First-principles data

Task: estimate the HSE06 hybrid DFT result for PbSr3S4 in Pmmm, no. 47.
Answer: computed electronic band gap 2.82 eV